r2SCAN gives HgPdTeO6 in P-31c a ⟨V_Bader⟩(Hg) of 17.9 Å^3, a ⟨V_Bader⟩(Pd) of 11.0 Å^3, a ⟨V_Bader⟩(Te) of 8.8 Å^3 and a ⟨V_Bader⟩(O) of 13.0 Å^3.